Simulation summary

Task: estimate the MACE-MPA-0 (machine-learned potential) result for Pt4AgTi3Cu2 in Pmmm.
Answer: Hill shear modulus 47.91 GPa, Hill-averaged Young's modulus 130.8 GPa, highest zone-center phonon frequency of the computed cell 245.7 cm⁻¹, isotropic Poisson ratio (VRH) 0.365, longitudinal wave velocity of the polycrystalline aggregate 4.222 km s⁻¹ and v_t (polycrystal) 1.948 km s⁻¹

Q: What does PBEsol give for Cd4Zn3S5Te2 in R3m?
A: The Hill shear modulus is 18.22 GPa, the Hill-averaged Young's modulus is 49.35 GPa, the elastic tensor component C11 is 81.55 GPa, the elastic tensor component C12 is 40.50 GPa, the elastic tensor component C13 is 39.67 GPa and the elastic tensor component C33 is 109.4 GPa.

Task: estimate the PET-OMat-S+D3(BJ) (machine-learned potential) result for the strontium magnesium phosphide SrMg5P4 in P-3m1.
Answer: Hill shear modulus 36.16 GPa, Hill-averaged Young's modulus 91.00 GPa, elastic tensor component C11 113.7 GPa, elastic tensor component C12 51.08 GPa, elastic tensor component C13 33.57 GPa and elastic tensor component C33 103.9 GPa

Task: estimate the PET-MAD-S 1.6 (machine-learned potential) result for ZnCd3As4P4 in P1.
Answer: Hill shear modulus 23.79 GPa, Hill-averaged Young's modulus 60.36 GPa, highest zone-center phonon frequency of the computed cell 358.3 cm⁻¹, CdAsP–ZnAsP mixing energy (I212121 endmembers as reference) 7.635 meV per atom, isotropic Poisson ratio (VRH) 0.268 and longitudinal wave velocity of the polycrystalline aggregate 3.890 km s⁻¹

Task: estimate the PET-OMat-S (machine-learned potential) result for Ti3ZrC2As2 in P3m1.
Answer: Hill shear modulus 94.56 GPa, Hill-averaged Young's modulus 238.0 GPa, elastic tensor component C11 253.8 GPa, elastic tensor component C12 105.2 GPa, elastic tensor component C13 122.8 GPa and elastic tensor component C33 273.2 GPa

Task: estimate the PBEsol result for Mg3ZnSe2Te2 in Amm2.
Answer: Hill shear modulus 14.95 GPa, Hill-averaged Young's modulus 40.29 GPa, isotropic Poisson ratio (VRH) 0.348, longitudinal wave velocity of the polycrystalline aggregate 3.987 km s⁻¹ and v_t (polycrystal) 1.926 km s⁻¹

Q: What does MACE-MPA-0 (machine-learned potential) give for the strontium palladium hydride SrPdH6 in R-3m?
A: The Hill shear modulus is 23.48 GPa, the Hill-averaged Young's modulus is 59.10 GPa, the elastic tensor component C11 is 77.66 GPa, the elastic tensor component C12 is 27.66 GPa, the elastic tensor component C13 is 26.44 GPa and the elastic tensor component C33 is 55.27 GPa.

Q: What does SevenNet-0 (machine-learned potential) give for Al5PAsSb3 in R3m?
A: The Hill shear modulus is 20.73 GPa, the Hill-averaged Young's modulus is 55.20 GPa, the elastic tensor component C11 is 81.38 GPa, the elastic tensor component C12 is 39.55 GPa, the elastic tensor component C13 is 37.58 GPa and the elastic tensor component C33 is 101.0 GPa.

Q: What does PET-OMAD-S (machine-learned potential) give for Ag2HgZrSTe3 in Cm?
A: The Hill shear modulus is 6.88 GPa, the Hill-averaged Young's modulus is 19.48 GPa, the isotropic Poisson ratio (VRH) is 0.417, the longitudinal wave velocity of the polycrystalline aggregate is 2.754 km s⁻¹, the v_t (polycrystal) is 1.040 km s⁻¹ and the Debye temperature (elastic) is 112.9 K.

Q: What does PBEsol give for BaSrPBr in R3m?
A: The Hill shear modulus is 15.20 GPa, the Hill-averaged Young's modulus is 39.00 GPa, the elastic tensor component C11 is 54.75 GPa, the elastic tensor component C12 is 21.13 GPa and the elastic tensor component C13 is 15.38 GPa.

Task: estimate the PET-OMAD-S (machine-learned potential) result for the iron titanium silicide Fe3TiSi2 in P-3m1.
Answer: Hill shear modulus 133.5 GPa, Hill-averaged Young's modulus 335.8 GPa, highest zone-center phonon frequency of the computed cell 355.9 cm⁻¹, FeSi–FeTi mixing energy (Pm-3m endmembers as reference) -175.2 meV per atom, isotropic Poisson ratio (VRH) 0.258 and longitudinal wave velocity of the polycrystalline aggregate 7.682 km s⁻¹

Q: What does PET-OMAD-S (machine-learned potential) give for the tin lead telluride SnPb3Te4 in Pm-3m?
A: The Hill shear modulus is 20.96 GPa, the Hill-averaged Young's modulus is 54.24 GPa, the highest zone-center phonon frequency of the computed cell is 78.87 cm⁻¹, the PbTe–SnTe mixing energy (Fm-3m endmembers as reference) is 3.310 meV per atom, the isotropic Poisson ratio (VRH) is 0.294 and the longitudinal wave velocity of the polycrystalline aggregate is 3.017 km s⁻¹.

Task: estimate the PBEsol result for In2TeMoO8 in Cmmm.
Answer: Hill shear modulus 72.55 GPa, Hill-averaged Young's modulus 188.4 GPa, isotropic Poisson ratio (VRH) 0.298, longitudinal wave velocity of the polycrystalline aggregate 6.273 km s⁻¹, v_t (polycrystal) 3.364 km s⁻¹ and Debye temperature (elastic) 481.4 K

Task: estimate the EAM (force field) result for MoWAu10 in C2/m.
Answer: Hill shear modulus 27.22 GPa, Hill-averaged Young's modulus 77.22 GPa, highest zone-center phonon frequency of the computed cell 144.3 cm⁻¹, WAu5–MoAu5 mixing energy (Cmmm endmembers as reference) -1.481 meV per atom, isotropic Poisson ratio (VRH) 0.419 and longitudinal wave velocity of the polycrystalline aggregate 3.281 km s⁻¹

Q: What does PBEsol give for In2AlN2As in P3m1?
A: The Hill shear modulus is 29.83 GPa, the Hill-averaged Young's modulus is 81.49 GPa, the elastic tensor component C11 is 142.1 GPa, the elastic tensor component C12 is 77.83 GPa, the elastic tensor component C13 is 72.99 GPa and the elastic tensor component C33 is 185.4 GPa.

Q: What does SG4 give for Ag2HgSnSTe3 in Cm?
A: The Hill shear modulus is 12.48 GPa, the Hill-averaged Young's modulus is 33.86 GPa, the isotropic Poisson ratio (VRH) is 0.356, the longitudinal wave velocity of the polycrystalline aggregate is 2.925 km s⁻¹, the v_t (polycrystal) is 1.382 km s⁻¹ and the Debye temperature (elastic) is 148.8 K.

Task: estimate the MACE-MPA-0 (machine-learned potential) result for Hf2PbSiO8 in Cmm2.
Answer: Hill shear modulus 90.44 GPa, Hill-averaged Young's modulus 233.7 GPa, isotropic Poisson ratio (VRH) 0.292, longitudinal wave velocity of the polycrystalline aggregate 6.055 km s⁻¹, v_t (polycrystal) 3.283 km s⁻¹ and Debye temperature (elastic) 478.0 K

Task: estimate the PET-OMAD-S (machine-learned potential) result for SnSSe in I212121.
Answer: Hill shear modulus 9.92 GPa, Hill-averaged Young's modulus 24.56 GPa, isotropic Poisson ratio (VRH) 0.239, longitudinal wave velocity of the polycrystalline aggregate 2.557 km s⁻¹, v_t (polycrystal) 1.498 km s⁻¹ and Debye temperature (elastic) 161.3 K

Task: estimate the MACE-MPA-0 (machine-learned potential) result for Sc3SeTe2 in Immm.
Answer: Hill shear modulus 31.39 GPa, Hill-averaged Young's modulus 81.05 GPa, isotropic Poisson ratio (VRH) 0.291, longitudinal wave velocity of the polycrystalline aggregate 4.420 km s⁻¹, v_t (polycrystal) 2.400 km s⁻¹ and Debye temperature (elastic) 277.1 K

Task: estimate the SevenNet-0 (machine-learned potential) result for ScNbO4 in C2/c.
Answer: Hill shear modulus 51.68 GPa, Hill-averaged Young's modulus 137.7 GPa, isotropic Poisson ratio (VRH) 0.332, longitudinal wave velocity of the polycrystalline aggregate 6.495 km s⁻¹, v_t (polycrystal) 3.254 km s⁻¹ and Debye temperature (elastic) 482.2 K

Q: What does SevenNet-l3i5 (machine-learned potential) give for the Sr-Pt-Au compound SrPt2Au3 in P6/mmm?
A: The Hill shear modulus is 38.80 GPa, the Hill-averaged Young's modulus is 105.3 GPa, the elastic tensor component C11 is 150.1 GPa, the elastic tensor component C12 is 88.68 GPa, the elastic tensor component C13 is 108.1 GPa and the elastic tensor component C33 is 235.9 GPa.

Task: estimate the PBEsol result for the cesium magnesium bismuth bromide CsMgBiBr6 in P312.
Answer: Hill shear modulus 4.71 GPa, Hill-averaged Young's modulus 12.58 GPa, elastic tensor component C11 23.81 GPa, elastic tensor component C12 12.67 GPa and elastic tensor component C13 9.44 GPa

Task: estimate the PET-OMAD-S (machine-learned potential) result for wolframite-type GaNbO4.
Answer: Hill shear modulus 73.64 GPa, Hill-averaged Young's modulus 196.3 GPa, isotropic Poisson ratio (VRH) 0.333, longitudinal wave velocity of the polycrystalline aggregate 7.053 km s⁻¹, v_t (polycrystal) 3.529 km s⁻¹ and Debye temperature (elastic) 536.4 K

Q: What does PBEsol give for the magnesium cadmium zinc selenide MgCd2Zn5Se8 in P3m1?
A: The Hill shear modulus is 21.09 GPa, the Hill-averaged Young's modulus is 56.40 GPa, the elastic tensor component C11 is 86.23 GPa, the elastic tensor component C12 is 44.75 GPa and the elastic tensor component C13 is 37.70 GPa.